r²SCAN gives a neutral strontium vacancy (V_Sr) in SrZn13 (#226) (Sr-rich regime) a formation energy without structural relaxation of 3.28 eV.

r²SCAN predicts that a neutral strontium vacancy (V_Sr) in SrCu2Sb2 (#129) (Sr-rich regime) has a formation energy without structural relaxation of 3.55 eV and a change in total magnetic moment of 0.0 μB.